r2SCAN predicts that the (210) surface of Cu2ZnSiTe2Se2 (C2) has a surface energy per unit area of 0.41 J/m^2.